First-principles data

According to r2SCAN meta-GGA, the (111) facet of trimagnesium diphosphide (Mg3P2) (Pn-3m, No. 224) (t_film = 3.5 Å) has an E_surf of 0.6 J/m2.